Calculated properties

At the ωB97M-V//ωB97X-D3(BJ) level, gaseous PtF⁻ (singlet, anion of: platinum monofluoride) shows an electronic energy of the triplet state with respect to the singlet state of 0.31 eV.